## Ge$_{5}$HfN$_{8}$ (I$\bar{4}$, #82)
GGA-PBEsol results
remark: doubtful: the cell is unstable against strain in DFT
elastic constant C11: 74.57 GPa
elastic constant C12: 319.0 GPa
elastic constant C13: 138.6 GPa
elastic constant C33: 191.9 GPa
elastic constant C44: 102.0 GPa

## double perovskite Sr$_{2}$MgWO$_{6}$ (I4/m, #87), -3% biaxial strain parallel to (001)
r²SCAN results
static dielectric constant: 18.5